Calculated properties

MnFe2Sn3 in Cmmm | DFT (PBEsol) | formation energy per atom: -0.08 eV atom⁻¹
BiCd₂InO₆ in R3 | DFT-LDA (remark: doubtful: it includes the strain energy of another functional's geometry) | formation energy per atom: -1.40 eV atom⁻¹